{"formula": "orthorhombic HfBa₂OS₃", "sg": "Immm", "case": "(010) surface, 10.0 Å film", "xc": "HSE06 hybrid DFT", "theoretical band gap Eg [eV]": 2.8}
{"formula": "tetragonal Nb₂HfCN₂", "sg": "I4mm", "case": "substitutional P impurity at the C site, 1 in 5", "xc": "BEEF-vdW", "remark": "doubtful: it includes the strain energy of another functional's geometry", "substitution energy E_sub [eV]": 1.6}
{"formula": "triclinic VCrP₂O₈F₂", "sg": "P1̄", "xc": "r2SCAN meta-GGA", "maximum local spin moment [μB]": 2.663}
{"formula": "Mg2InN", "sg": "R-3m", "case": "(11-20) surface, 9.6 Å film", "xc": "GGA-PBEsol", "surface formation energy [J m⁻²]": 1.2}
{"formula": "Mg2CdHgSe4", "sg": "P3m1", "case": "(11-20) surface, 6.4 Å film", "xc": "MACE-MPA-0 (machine-learned potential)", "surface formation energy [J m⁻²]": 0.3}
{"formula": "Pt4Ag2SeS5", "sg": "Cm", "xc": "HSE06 hybrid DFT", "remark": "doubtful", "electron effective mass m* [m₀]": 0.25}
{"formula": "monoclinic InMg₇", "sg": "C2/m", "case": "neutral In vacancy, 32-atom cell", "xc": "r2SCAN meta-GGA", "mean outward relaxation of the nearest neighbours around the defect [angstrom]": 0.001, "maximum host-atom displacement [angstrom]": 0.040}
{"formula": "tetragonal Y₃CaSi₈", "sg": "P4̄m2", "case": "neutral Si vacancy (site 2 of 4), 48-atom cell, from the pure elements", "xc": "GGA-PBEsol", "ΔEf [eV]": -0.3}
{"formula": "trigonal WHfN", "sg": "P3m1", "case": "neutral Hf vacancy, 27-atom cell", "xc": "rev-vdW-DF2", "density of states N(E) averaged over approximately EF ± 0.4 eV [states/eV per atom]": 0.426}
{"formula": "rhombohedral In₃Au₃Sb", "sg": "R3̄", "case": "(112̄0) surface, 8.3 Å film", "xc": "r2SCAN+D3(BJ)-ATM", "vacuum work function [eV]": 4.2}
{"formula": "monoclinic ZrHf₂S₄Se₂", "sg": "Cm", "case": "2D slab, 1 layer", "xc": "HISS+SOC", "electron affinity χ [eV]": 4.9}
{"formula": "monoclinic Al₃InP₄", "sg": "Pm", "case": "neutral In-on-P antisite defect (site 1 of 4), 32-atom cell, from the pure elements", "xc": "r2SCAN+D3(BJ)", "ΔEf [eV]": 4.1}
{"formula": "AuCu3-type uranium trialuminide", "xc": "DFT-LDA", "density of states N(E) averaged over approximately EF ± 0.4 eV [states/eV per atom]": 1.495, "maximum local spin moment [μB]": 1.748}
{"formula": "rhombohedral Al₅PSb₄", "sg": "R3m", "case": "substitutional Cd impurity at the Al site (site 1 of 5), 1 in 20", "xc": "SOGGA11", "theoretical largest energy gap near the Fermi level [eV]": 0.354, "theoretical HOMO-LUMO gap [eV]": 0.000}
{"formula": "monoclinic MgTeO₄", "sg": "P2/c", "xc": "r2SCAN meta-GGA", "mean atomic volume [Å3/atom]": 11}
{"formula": "triclinic ZnTi₈Sb₂", "sg": "P1̄", "case": "neutral Zn-on-Ti antisite defect (site 1 of 4), 33-atom cell, from the pure elements", "xc": "HSE06 hybrid DFT", "remark": "doubtful: it includes the strain energy of another functional's geometry", "ΔEf [eV]": 0.3}